Task: estimate the r²SCAN+D3(BJ) result for hexagonal CSiO4 (P-6m2).
Answer: effective mass of electrons 0.69 m_e